Compound	Symmetry	Method	D(E) averaged from about 0.2 eV below to about 0.2 eV above E<sub>F</sub> [states/eV per atom]
monoclinic GeSi<sub>3</sub>C<sub>4</sub>	Cm	r²SCAN+SOC	0.148